Simulation summary

## Sc2Ni4Al3 (Cmce)
DFT (r2SCAN) results
width of hyperbolic range: 0.00 eV
mean interband ε2 from 800 to 2500 nm: 43

## Ni2YSi2 (I4/mmm)
DFT (r2SCAN) results
width of hyperbolic range: 0.00 eV
mean interband ε2 from 800 to 2500 nm: 27

## Sc6CS5 (C2/m)
DFT (r2SCAN) results
width of hyperbolic range: 0.00 eV
mean interband ε2 from 800 to 2500 nm: 14

## RuNb3Ta4 (P4/mmm)
DFT (r2SCAN) results
width of hyperbolic range: 0.00 eV
mean interband ε2 from 800 to 2500 nm: 42

## Ti2Nb2Mo3 (C2/m)
DFT (r2SCAN) results
width of hyperbolic range: 0.00 eV
mean interband ε2 from 800 to 2500 nm: 60

## Ga3PtMg3 (C2/m)
DFT (r2SCAN) results
width of hyperbolic range: 0.00 eV
mean interband ε2 from 800 to 2500 nm: 47

## MgIn15Bi4 (P4/mmm)
r2SCAN+rVV10 results
width of hyperbolic range: 0.00 eV
mean interband ε2 from 800 to 2500 nm: 79

## LaAg3Au (I4mm)
DFT (r2SCAN) results
width of hyperbolic range: 0.00 eV
mean interband ε2 from 800 to 2500 nm: 43

## In4Au2CaSr (Amm2)
DFT (r2SCAN) results
width of hyperbolic range: 0.00 eV
mean interband ε2 from 800 to 2500 nm: 33

## Al3Cu6Sr2 (R-3c)
DFT (r2SCAN) results
width of hyperbolic range: 0.00 eV
mean interband ε2 from 800 to 2500 nm: 47

## IrSrBN (P4/nmm)
DFT (r2SCAN) results
width of hyperbolic range: 1.46 eV
mean interband ε2 from 800 to 2500 nm: 8.6

## SmPd2Ga2 (I4/mmm)
DFT (r2SCAN) results
width of hyperbolic range: 0.00 eV
mean interband ε2 from 800 to 2500 nm: 36

## Ca2Pd6BiSb (C2/m)
DFT (r2SCAN) results
width of hyperbolic range: 0.00 eV
mean interband ε2 from 800 to 2500 nm: 31

## Sn3Au4PdSr2 (P-4m2)
DFT (r2SCAN) results
width of hyperbolic range: 0.00 eV
mean interband ε2 from 800 to 2500 nm: 28

## Zn3Ir2Sr (P6/mmm)
DFT (r2SCAN) results
width of hyperbolic range: 0.29 eV
mean interband ε2 from 800 to 2500 nm: 27

## Pd6BaGe4 (P-6m2)
DFT (r2SCAN) results
width of hyperbolic range: 0.00 eV
mean interband ε2 from 800 to 2500 nm: 42

## Ga5Cu6La3 (Immm)
DFT (r2SCAN) results
width of hyperbolic range: 0.00 eV
mean interband ε2 from 800 to 2500 nm: 43

## Hf3Rh2Al3 (P-62m)
DFT (r2SCAN) results
width of hyperbolic range: 0.00 eV
mean interband ε2 from 800 to 2500 nm: 43

## Ag2Mg9Ba3 (Immm)
DFT (r2SCAN) results
width of hyperbolic range: 0.00 eV
mean interband ε2 from 800 to 2500 nm: 45

## Au2Ca (Imma)
DFT (r2SCAN) results
width of hyperbolic range: 0.00 eV
mean interband ε2 from 800 to 2500 nm: 16

## Co2CaSi2 (I4/mmm)
DFT (r2SCAN) results
width of hyperbolic range: 0.00 eV
mean interband ε2 from 800 to 2500 nm: 26

## MgAg2Al (P4/mmm)
DFT (r2SCAN) results
width of hyperbolic range: 0.00 eV
mean interband ε2 from 800 to 2500 nm: 16

## Y3S4 (Cmmm)
DFT (r2SCAN) results
width of hyperbolic range: 0.28 eV
mean interband ε2 from 800 to 2500 nm: 0.17

## Hf4C3N (R-3m)
DFT (r2SCAN) results
width of hyperbolic range: 0.00 eV
mean interband ε2 from 800 to 2500 nm: 14